Computed values

| formula | symmetry | case | method | calculated smallest direct gap [eV] |
|---|---|---|---|---|
| LaOH | Fddd, no. 70 | at p = 3 GPa | optB88-vdW | 2.277 |